Q: What does PBE+U give for GdAu₉Si₂ [#141]?
A: The largest single-site spin moment (m_max) is 6.910 μ_B.

Q: What does PBE+D3(BJ) give for LiYPCl [#160]?
A: The volume is 21 A^3/atom.

Task: estimate the GGA-PBEsol result for Hf₃O [#149].
Answer: crystal density 13.73 g/cm3, mean NN distance 2.255 Å, unit-cell edge length a 5.523 Å, c 15.15 Å and average distance from the Hf site to its 2 nearest neighbors 2.257 Å

Task: estimate the HSE06@PBE result for chalcopyrite AgGaS2 [I-42d] (-1% biaxial strain in the (001) plane).
Answer: calculated direct gap E_g,dir 2.137 eV
In experiments on unstrained AgGaS2 (chalcopyrite, I-42d), the band gap is 2.75 eV.